Crystal, Symmetry, Theory, States at the Fermi level [per eV per atom]
tetragonal Ca₂HfIr₄Ge₃, P-4m2, r2SCAN meta-GGA, 0.43
orthorhombic Zr₁₁Rh₄In₉, Cmmm, r2SCAN meta-GGA, 0.47
tetragonal Pd₉AuBi₂, P4/mmm, r2SCAN meta-GGA, 0.53
cubic NaPdH₃, Pm-3m, r2SCAN meta-GGA, 0.12
hexagonal BaIn₂As₂, P6₃/mmc, r²SCAN+rVV10, 0.002
Y6C2OS3, C2/m, r2SCAN meta-GGA, 0.26
triclinic Ag₆Al₅, P-1, r2SCAN meta-GGA, 0.26
monoclinic CuZrTe₂, P2₁/m, r²SCAN+rVV10, 0.35
Fe13Pt3, Amm2, r2SCAN meta-GGA, 0.53
orthorhombic TmPt₂Si, Pnma, r2SCAN meta-GGA, 0.34
tetragonal Ti₃Mn₄Ga, P4/mmm, r2SCAN meta-GGA, 0.90
monoclinic Sr₃Pt₂Ga₄, C2/m, r2SCAN meta-GGA, 0.60
orthorhombic YRh₂Sn₄, Pnma, r2SCAN meta-GGA, 0.28
tetragonal CaB₂C₂, P4/mbm, r2SCAN meta-GGA, 0.11
rhombohedral MnGa, R-3m, r2SCAN meta-GGA, 0.54
Ca2NiRh4B4, Fmmm, r2SCAN meta-GGA, 0.10
LaRu3Ga2, P6/mmm, r2SCAN meta-GGA, 0.70
orthorhombic AuTe₂I, Pmma, r²SCAN+rVV10, 0.082
rhombohedral Rb₆Au₂OF, R-3m, r²SCAN+rVV10, 0.39
orthorhombic La₁₁Ag₄Al₉, Cmmm, r2SCAN meta-GGA, 0.58
MgAu14Ga, P4/mmm, r2SCAN meta-GGA, 0.33
orthorhombic LaAu₂As₂, Cmcm, r2SCAN meta-GGA, 0.33
LaAu2, I41/amd, r2SCAN meta-GGA, 0.48
LaPd6Si4, P-6m2, r2SCAN meta-GGA, 0.40